Simulation summary

PBEsol on HSE06 geometries run on Si (elemental silicon), silicon–bismuth complex (Si_{i}–Bi_{Si}), charge 0, spin 1/2, about Cs symmetry, nucleus: Si with 4 Si at 2.32 to 2.37 Å, 5.11 Å from the atom with the most spin, mean of 2 alike finished: local spin population from Voronoi analysis = 0.023 electrons
r2SCAN on HSE06 geometries run on beta-gallia, vacancy–tin complex (v_{Ga}–Sn_{Ga}), charge -1, spin 1/2, on the Ga site with 4 O at a mean 1.84 Å and the Ga site with 4 O at a mean 1.84 Å, about Cs symmetry, nucleus: Ga with 6 O at 1.93 to 2.11 Å, 1.99 Å from the atom with the most spin, mean of 2 alike (remark: this charge is never the stable one; the isotropic part lacks core polarization; in a test radical the isotropic part was over 25% off the all-electron value) finished: ⁶⁹Ga isotropic hyperfine coupling = -88.4 MHz, axial hyperfine coupling constant b of ⁶⁹Ga (with A∥ = a + 2b) = -0.93 MHz